Calculated properties

Q: What does PBEsol give for Pt2PdCoSi4 (Pm)?
A: The mean distance d_avg of the 10 nearest atoms from the Co site is 2.545 Å.

Task: estimate the LDA result for CoPdGeSi (Pm).
Answer: mean distance d_avg of the 10 nearest atoms from the Co site 2.510 Å

Task: estimate the PBEsol result for Co8GeSi7 (Cm).
Answer: mean distance d_avg of the 10 nearest atoms from the Co site 2.485 Å

Q: What does PBEsol give for IrCo3GeSi3 (Pm)?
A: The mean distance d_avg of the 10 nearest atoms from the Co site is 2.531 Å.

Task: estimate the PBEsol result for PtCoGeSi (Pm).
Answer: mean distance d_avg of the 10 nearest atoms from the Co site 2.538 Å

Task: estimate the PBE result for ordered PtCoGe0.5Si1.5 (Pm).
Answer: mean distance d_avg of the 10 nearest atoms from the Co site 2.540 Å

Task: estimate the PBE result for Pt2CoNiSi4 (Pm).
Answer: mean distance d_avg of the 10 nearest atoms from the Co site 2.566 Å

Task: estimate the PBE result for Pt3CoGeSi3 (Pm).
Answer: mean distance d_avg of the 10 nearest atoms from the Co site 2.605 Å

Q: What does PBEsol give for PtCo3SiGe3 (Pm)?
A: The mean distance d_avg of the 10 nearest atoms from the Co site is 2.558 Å.

Task: estimate the PBEsol result for CoCu3Al8 (C2).
Answer: mean distance d_avg of the 10 nearest atoms from the Co site 2.475 Å